[AM05] alpha-quartz GeO2 [P3121], -1% uniaxial strain along [0001]: conduction-band effective mass = 0.43 m_e
[SevenNet-l3i5 (machine-learned potential)] CuAu-I ordered In0.5Ga0.5As: single-crystal elastic constant C44 = 30.66 GPa, Poisson's ratio (Voigt–Reuss–Hill average) = 0.291, estimated Vickers hardness (empirical correlation) = 3.890 GPa, longitudinal acoustic velocity (polycrystalline average) = 4.097 km s⁻¹, aggregate shear-wave velocity V_S = 2.226 km s⁻¹, Debye temperature from elastic wave velocities = 247.4 K